Computed values

Task: estimate the r²SCAN+U result for LiU3O8 [Amm2, orthorhombic] (at 300 K).
Answer: median v_g of heat-carrying phonons along the direction of lowest κ 1.9 km/s and median τ of heat-carrying phonons along the direction of lowest κ 10 ps

Q: What does r²SCAN+rVV10 give for DySI [Pmmn, orthorhombic] (at 300 K)?
A: The median group velocity of heat-carrying phonons along the direction of highest thermal conductivity is 1.3 km/s and the median lifetime of heat-carrying phonons along the direction of highest thermal conductivity is 9.2 ps.

Q: What does r²SCAN+rVV10 give for InTeI [P21/c] (at 300 K)?
A: The median v_g of heat-carrying phonons along the direction of lowest κ is 0.56 km/s and the median τ of heat-carrying phonons along the direction of lowest κ is 9.3 ps.

Q: What does r²SCAN+rVV10 give for Rb2PtSe2 [Immm] (at 600 K)?
A: The median group velocity of heat-carrying phonons along the direction of highest thermal conductivity is 1.9 km/s and the median lifetime of heat-carrying phonons along the direction of highest thermal conductivity is 3.4 ps.

Task: estimate the r2SCAN result for CaN [C2/m, monoclinic] (at 600 K).
Answer: median group velocity of heat-carrying phonons along the direction of highest thermal conductivity 2.8 km/s and median lifetime of heat-carrying phonons along the direction of highest thermal conductivity 1.6 ps

Task: estimate the r²SCAN+rVV10 result for TlAcI [R-3m, rhombohedral] (at 600 K).
Answer: median v_g of heat-carrying phonons along the direction of lowest κ 0.54 km/s and median τ of heat-carrying phonons along the direction of lowest κ 23 ps

Task: estimate the r2SCAN result for BaNb2O6 [C2/m, monoclinic] (at 600 K).
Answer: median group velocity of heat-carrying phonons along the direction of highest thermal conductivity 2.3 km/s and median lifetime of heat-carrying phonons along the direction of highest thermal conductivity 0.71 ps

Q: What does r²SCAN+rVV10 give for GaGeTe [R-3m, rhombohedral] (at 600 K)?
A: The median group velocity of heat-carrying phonons along the direction of highest thermal conductivity is 1.5 km/s and the median lifetime of heat-carrying phonons along the direction of highest thermal conductivity is 24 ps.

Task: estimate the r2SCAN result for AuP [Imma, orthorhombic] (at 600 K).
Answer: median group velocity of heat-carrying phonons along the direction of highest thermal conductivity 1.8 km/s and median lifetime of heat-carrying phonons along the direction of highest thermal conductivity 18 ps

Q: What does r²SCAN+rVV10 give for SrPS4 [P-1, triclinic] (at 300 K)?
A: The median group velocity of heat-carrying phonons along the direction of highest thermal conductivity is 2.0 km/s and the median lifetime of heat-carrying phonons along the direction of highest thermal conductivity is 3.8 ps.

Q: What does r2SCAN give for CuZnW2O8 [P1] (at 600 K)?
A: The median group velocity of heat-carrying phonons along the direction of highest thermal conductivity is 2.2 km/s and the median lifetime of heat-carrying phonons along the direction of highest thermal conductivity is 3.2 ps.

Q: What does r2SCAN give for TlCr3S5 [C2/m] (at 600 K)?
A: The median v_g of heat-carrying phonons along the direction of lowest κ is 0.94 km/s and the median τ of heat-carrying phonons along the direction of lowest κ is 2.0 ps.

Task: estimate the r²SCAN+U+rVV10 result for β-TiBr3 [P63/mcm, hexagonal] (at 300 K).
Answer: median v_g of heat-carrying phonons along the direction of lowest κ 0.94 km/s and median τ of heat-carrying phonons along the direction of lowest κ 11 ps

Q: What does r²SCAN+rVV10 give for InS [R3m] (at 600 K)?
A: The median v_g of heat-carrying phonons along the direction of lowest κ is 1.1 km/s and the median τ of heat-carrying phonons along the direction of lowest κ is 37 ps.

Q: What does r2SCAN give for NaGe3P3 [Pmc21] (at 300 K)?
A: The median group velocity of heat-carrying phonons along the direction of highest thermal conductivity is 2.3 km/s and the median lifetime of heat-carrying phonons along the direction of highest thermal conductivity is 11 ps.

Task: estimate the r²SCAN+rVV10 result for Mg3BiSb [P21/m, monoclinic] (at 300 K).
Answer: median v_g of heat-carrying phonons along the direction of lowest κ 1.1 km/s and median τ of heat-carrying phonons along the direction of lowest κ 44 ps